DFT results

formula & space group & theory & magnetic moment [μB per atom] \\
\hline
tetragonal K$_2$PdSi$_5$S$_{12}$ & No. 85 & r2SCAN meta-GGA & 0.00 \\